DFT results

PBEsol predicts that La$_{8}$N$_{4}$Te$_{3}$Se$_{3}$ in Pm, no. 6 has a ⟨d$_{NN}$⟩ (Te site, 5-fold coordination) of 3.280 angstrom.